Simulation summary

IrAg<sub>2</sub>CuAl<sub>4</sub> (space group P3m1, #156), ε<sub>biax</sub> = +1.5% in the (0001) plane by PET-OMat-S (machine-learned potential) -> atomic volume 16.3 A^3/atom
LaTlInAsSe<sub>4</sub> (space group P2/m, #10) by GGA-PBEsol -> atomic volume 27.6 A^3/atom
ZrNbPt<sub>2</sub>Pd<sub>4</sub> (space group P4/mmm, #123) by GGA-PBEsol -> atomic volume 15.5 A^3/atom
BaCu2P2 (space group I4/mmm) by GGA-PBEsol -> atomic volume 18.6 A^3/atom